Compound & Space group & System & Method & Remark & Result \\
\hline
LaNi$_2$As$_2$ & I4/mmm, #139 & +0.75% biaxial strain in the (001) plane & SCAN & - & density of states within about 0.2 eV of the Fermi level 0.457 states/eV per atom \\
LaAu2In2 & I4/mmm & - & optB86b-vdW & - & density of states within about 0.2 eV of the Fermi level 0.542 states/eV per atom \\
Ta$_2$ZrWC$_3$ & R3m, #160 & on the lattice of Ta2NbWC3 & PBEsol & - & density of states within about 0.2 eV of the Fermi level 0.443 states/eV per atom \\
Cu$_3$Ag & I4/mmm, #139 & on the lattice of Pd3Ag & HISS & - & density of states within about 0.2 eV of the Fermi level 0.230 states/eV per atom; mean Fermi velocity 14.51 10⁵ m/s \\
CrMnAl & I4mm & - & HSE06 & - & density of states within about 0.2 eV of the Fermi level 0.413 states/eV per atom; mean Fermi velocity 4.094 10⁵ m/s; shear modulus (Hill average) 147.0 GPa; Young's modulus (Hill average) 360.1 GPa; elastic constant C11 426.0 GPa; elastic constant C12 96.22 GPa \\
LaIr$_2$In$_2$ & I4/mmm, #139 & - & HISS+SOC & - & density of states within about 0.2 eV of the Fermi level 0.422 states/eV per atom \\
TaRu$_3$ & P6$_3$/mmc, #194 & - & HSE06 & - & density of states within about 0.2 eV of the Fermi level 0.784 states/eV per atom \\
Ti$_2$PtN & R-3m, #166 & on the lattice of Ti2RhN & HISS & - & density of states within about 0.2 eV of the Fermi level 0.375 states/eV per atom; mean Fermi velocity 5.451 10⁵ m/s \\
1T-tantalum ditelluride & P-3m1, #164 & - & HSE06+D3(BJ) & - & density of states within about 0.2 eV of the Fermi level 0.446 states/eV per atom; mean Fermi velocity 6.938 10⁵ m/s \\
CsKIn$_2$Pb$_2$ & P4mm, #99 & +1.12% shear strain between [100] and [001] & r2SCAN & doubtful & density of states within about 0.2 eV of the Fermi level 0.176 states/eV per atom \\
ZrCo$_2$Sb$_2$ & I4/mmm, #139 & - & HSE12 & doubtful: it relaxed to a cell whose proportions differ from the given one's by over 8% & density of states within about 0.2 eV of the Fermi level 0.373 states/eV per atom; spin polarisation near the Fermi level -16.54 %; largest spin moment on one atom 1.525 μB \\
MgIr$_2$ZnGa$_2$ & P-3m1, #164 & - & LDA & - & density of states within about 0.2 eV of the Fermi level 0.353 states/eV per atom \\